Calculated properties

r²SCAN+D3(BJ) predicts that an atomically thin sheet of rhombohedral Tl2O (thallous oxide) (No. 166) (number of layers: 1) has an electron affinity of 3.80 eV.

PBE+D3(BJ) gives hexagonal BrI2Na3(11-20) (No. 187) (film thickness 6.5 Å) an electron affinity of 1.83 eV.

DFT (PBEsol) gives half-Heusler BiCoZr(110) (film thickness 8.8 Å) an electron affinity of 3.84 eV.

optB88-vdW gives tetragonal Cd5Se4Te(100) (No. 119) (film thickness 4.5 Å) an electron affinity of 3.79 eV.